Computed values

[r2SCAN+rVV10] Cs3NbTe2S2 in Fmm2: modulus of rigidity = 4.9 GPa, elastic modulus = 13.2 GPa, Poisson ratio (ν) = 0.35, crystal density = 3.98 g/cm³, hydrostatic bulk modulus = 14.4 GPa, universal anisotropy = 7.2
[r2SCAN+rVV10] tetragonal SrMgBiF in P4/nmm, No. 129: modulus of rigidity = 27.0 GPa, elastic modulus = 67.5 GPa, Poisson ratio (ν) = 0.25, crystal density = 5.88 g/cm³, hydrostatic bulk modulus = 44.6 GPa, universal anisotropy = 0.40
[r2SCAN] phenacite-type Ge3N4: modulus of rigidity = 87.9 GPa, elastic modulus = 230 GPa, Poisson ratio (ν) = 0.31, crystal density = 5.27 g/cm³, hydrostatic bulk modulus = 199 GPa, universal anisotropy = 0.51 [experiment: bulk modulus = 218 GPa (β); Ge3N4 (hexagonal): density = 5.25 g/cm³ (powder, 298 K); Ge3N4 (γ, spinel, Fd-3m): shear modulus = 141 GPa (nanoindentation)]
[r2SCAN] tetragonal V5CrGa2 in I4/mmm, No. 139: modulus of rigidity = 94.2 GPa, elastic modulus = 237 GPa, Poisson ratio (ν) = 0.26, crystal density = 6.94 g/cm³, hydrostatic bulk modulus = 160 GPa, universal anisotropy = 0.21